When Cu4Ge2Se5S in P1 is calculated with DFT-LDA (remark: doubtful: the gap is so narrow that the bands may be crossed or inverted), the calculated VBM–CBM gap is 0.1 eV.

When the (010) surface of Ba2PdPH in P21/m (8.8 Å film) is calculated with HSE06 hybrid DFT, the calculated VBM–CBM gap is 1.6 eV.

When a (110)-oriented LaSc$_2$Al$_3$ surface in P4/mmm (4.9 Å film) is calculated with HSE12s+SOC, the calculated VBM–CBM gap is 0.0 eV.

We ran HSEsol on a (100)-oriented Ba$_2$HgSb$_2$ surface in Cmc2$_1$ (7.3 Å film) and found that its calculated VBM–CBM gap is 1.1 eV.